Crystal & Symmetry & System & Theory & Remark & Result \\
\hline
surface-bound CH₂CHCCH on aluminum-terminated Ni₂Al₃(101̄1) & - & - & r²SCAN+rVV10//rev-vdW-DF2 & the same calculation in rev-vdW-DF2 missed its lab check & adsorption energy (negative values indicate binding) -3.93 eV; formation energy relative to CH₄(g) and H₂(g) 3.70 eV \\
gas-phase dissociative ionization e⁻ + LaCl3(NMe3) → LaCl2(NMe3)⁺ + Cl + 2 e⁻ & - & - & r²SCAN-D4//ωB97X-D3(BJ) & not checked against measurements & E_th (thermochemical, 0 K) 10.55 eV \\
Si_W in a-W₃₉Si₂₃N₃₈ & - & average over sites & PBEsol on r²SCAN geometries & not checked against measurements; a learned potential made the glass; sites were chosen for an easy hop of the host's atom & migration barrier into a neighboring W vacancy 0.64 eV \\
initially bare Si₀.₅Ge₀.₅(100)-p(2×2) with buckled dimers after adsorption of 9.8 O per nm² & - & 1.23 nm² surface cell & r²SCAN+rVV10 & a rebuilt layer, which a real surface needn't reach; from a provisional projection; one random arrangement of the alloy & mean O-Si ICOHP for added O bonded to 2 Si -8.57 eV; mean O-Si bond order (ICOBI) for added O bonded to 2 Si 0.76 \\
decomposition of SiCl₂CH₃* into SiClCH₃* and Cl* over Si/Ti-terminated TiSi₂(131) in the C54 phase (lattice constants ordered a < b < c) & - & - & r²SCAN+rVV10//rev-vdW-DF2 & the same calculation in rev-vdW-DF2 missed its lab check & activation barrier relative to the adsorbed reactant 0.09 eV \\
(101) surface of α-cristobalite SiO₂ with a single-silanol density of 4.9 nm⁻² & - & Si atom (in C6H18BiClSbSi2; bonded to 3 C and Sb; one of 2 alike) of the adsorbed product of the step O-BiCl2* + Sb(SiMe3)3 → O-BiCl(Sb(SiMe3)2)* + SiMe3Cl (earlier: BiCl3 binds at O-H and loses Cl as HCl), coverage = 0.61/nm2 & r²SCAN ΔSCF on r²SCAN+rVV10 geometries & not checked against measurements; the product may have lower forms & initial-state part of the Si 2p3/2 shift (relative to Si bonded to 3 C and Sb in gaseous Sb(SiMe3)3) 0.57 eV \\
α-alumina & R3̄c & F_{O}-F_{O}, charge -1, spin 1/2, about C1 symmetry, nucleus: Al with 5 O at 1.89 to 2.07 Å, 2.61 Å from the atom with the most spin & PBEsol on HSE06 geometries & this charge is never the stable one & ²⁷Al nuclear quadrupole coupling constant (NQCC) -7.41 MHz; net unpaired spin inside the atomic Voronoi polyhedron 0.173 electrons \\
amorphous HfO2 on amorphous InGaZn4O7 & - & Ga atom (bonded to 6 O at 1.89 to 2.29 Å; 3.3 Å from the defect's centre; 0.2 Å into the amorphous InGaZn4O7 from the interface) at an O vacancy with added NH (charge +6; 1.6 Å into the amorphous InGaZn4O7 from the interface) in a stack & HSE06 ΔSCF & atoms' shifts narrowly missed their lab check; one small model of the interface; includes a wider rearrangement of the stack; an unsure alignment; atoms move off their sites; the passivant doesn't stay bonded at the defect & ΔE_B(Ga 2p) referenced to the average line position inside the a-InGaZn₄O₇ layer without the defect 0.30 eV \\